{"compound": "AlN", "system": "substitutional antimony impurity at the nitrogen site (SbN), charge +1, spin 1/2, about C3v symmetry, nucleus: Al with 4 N at 1.88 to 1.89 Å, 4.56 Å from the atom with the most spin, mean of 6 alike", "method": "PBEsol on HSE06 geometries", "remark": "the isotropic part lacks core polarization", "²⁷Al Fermi contact coupling A_iso [MHz]": 0.92, "axial part b of the aluminum-27 hyperfine interaction (A∥ = A_iso + 2b) [MHz]": 0.40}